DFT results

Formula	Case	Theory	d_min(Mo_mol–Mo_surf) [Å]
Mo(110), with half a layer of O in threefold hollows (2×1)	Mo(CO)6 adsorbed, 1.12 nm² cell	r2SCAN+rVV10	3.29